Simulation summary

| Compound | Case | Method | Remark | ¹H a$_{iso}$ [MHz] | Weakest principal hyperfine coupling to the hydrogen-1 nucleus [MHz] | Principal value of A(¹H) with the second-largest magnitude [MHz] | ¹H HFCC (largest-magnitude principal component) [MHz] |
|---|---|---|---|---|---|---|---|
| amorphous InGaZnO4 (cooled at 270 K/ps) | H atom (neighbours Zn at 1.79 Å (which has 4 O), In at 2.06 Å (4 O); nearest O at 2.43 and 2.52 Å) with the most spin in its sphere at interstitial H (charge 0; as H on metal; nearest metals Zn at 1.8 Å, In at 2.1 Å, In at 2.7 Å, Ga at 3.2 Å and In at 3.5 Å) | HSE06 on r2SCAN geometries | a learned potential made the glass; the structure isn't a minimum in HSE06; this form is never the stable one in HSE06 | 785 | 782 | 784 | 789 |